Calculated properties

Crystal; Space group; Case; Theory; Remark; Surface formation energy [J/m²]
Mg5HfAu6; C2/m; (100) surface plane, slab thickness = 7.0 Å; r²SCAN; -; 0.9
ordered Ba0.25Sr0.75S; P4/mmm; (110) surface plane, slab thickness = 12.2 Å; HSE; -; 0.4
Nb8Ir; Fmmm; (001) surface plane, slab thickness = 13.7 Å; HSEsol; doubtful: it includes the strain energy of another functional's geometry; 2.8
Y3Ge2; P4/mbm; (101) surface, 5.5 Å film; r2SCAN+SOC; doubtful: it includes the strain energy of another functional's geometry; 1.4
Ca8Y; I4/mmm; (001) surface plane, slab thickness = 5.4 Å; DFT-LDA; doubtful: it includes the strain energy of another functional's geometry; 0.5
SrCo2N2; I4/mcm; (100) surface plane, slab thickness = 12.0 Å; PBEsol+U; doubtful: it includes the strain energy of another functional's geometry; 2.1
Ga2Al3P4As; Imm2; (010) surface, 3.9 Å film; GGA-PBEsol; -; 0.7
Sc4RhNi2; R-3m; (0001) surface plane, slab thickness = 21.6 Å; SevenNet-l3i5 (machine-learned potential); -; 0.5
BaSrTe2; R-3m; (11-20) surface, 9.6 Å film; GGA-PBEsol; -; 0.6
TaW6; R-3; (10-10) surface plane, slab thickness = 6.8 Å; PET-OMat-S (machine-learned potential); -; 3.3
Ti3WRu4; R-3m; (11-20) surface, 4.3 Å film; GGA-PBEsol; -; 2.5
HfTaC2; P4/nmm; (110) surface plane, slab thickness = 6.8 Å; r²SCAN; -; 1.7
HfS; I41md; (110) surface plane, slab thickness = 13.1 Å; HSE; doubtful: it includes the strain energy of another functional's geometry; 1.8
FeZn; P4/mmm; (110) surface plane, slab thickness = 8.9 Å; r²SCAN; -; 1.8
Ag5Cu; P4/mmm; (110) surface plane, slab thickness = 6.0 Å; EAM (force field); -; 1.0
PtCu4Ga; P-3m1; (10-10) surface plane, slab thickness = 3.6 Å; AM05; doubtful: it includes the strain energy of another functional's geometry; 1.9
MgIn4Ga4; I4/mmm; (001) surface plane, slab thickness = 4.7 Å; HSE; doubtful: it includes the strain energy of another functional's geometry; 0.5
CoCu3Al5; I-4m2; (100) surface, 4.0 Å film; PET-OMat-S (machine-learned potential); -; 0.9
TiSiGe; Fdd2; (010) surface plane, slab thickness = 6.5 Å; r²SCAN; -; 1.9
Ag5F4Br; I4/m; (100) surface, 7.8 Å film; HSEsol; doubtful: it includes the strain energy of another functional's geometry; 0.3
KHO; P21/c; (010) surface plane, slab thickness = 7.9 Å; optB88-vdW; doubtful: it includes the strain energy of another functional's geometry; 0.6
CrCo3; P63/mmc; (0001) surface plane, slab thickness = 7.8 Å; GGA-PBEsol; doubtful; 2.9
SrAu2In; P63/mmc; (10-10) surface plane, slab thickness = 4.1 Å; WC; doubtful: it includes the strain energy of another functional's geometry; 1.1
RhCu; I41/amd; (101) surface plane, slab thickness = 9.9 Å; SevenNet-l3i5 (machine-learned potential); -; 1.6
Y3Ge2Si2; C2/m; (001) surface plane, slab thickness = 20.0 Å; DFT-LDA; doubtful: it includes the strain energy of another functional's geometry; 1.3
Fr2PdH6; Fm-3m; (110) surface plane, slab thickness = 12.8 Å; PET-MAD-S 1.6 (machine-learned potential); -; 0.2
Ca2CuO3; Immm; (100) surface, 4.8 Å film; r²SCAN; -; 1.8
Pb3Sn2Se5; Immm; (010) surface plane, slab thickness = 9.1 Å; r2SCAN+rVV10; -; 0.4
LaYSc2O6; Pmn21; (010) surface plane, slab thickness = 11.5 Å; GGA-PBEsol; -; 1.2
YbCeSe3; Cmcm; (110) surface plane, slab thickness = 15.2 Å; PET-OMat-S (machine-learned potential); -; 0.7
Cs2IrFCl5; I4mm; (100) surface, 14.2 Å film; r²SCAN; -; 0.1
KEuPdO3; C2/m; (100) surface, 18.9 Å film; GGA-PBEsol; -; 0.6